Simulation summary

GGA-PBE run on BaPbOS in No. 160 finished: atomic volume = 25.1 Å3/atom
HSE06@PBE run on GaAlSb2 in R3m finished: calculated minimum direct band gap = 0.643 eV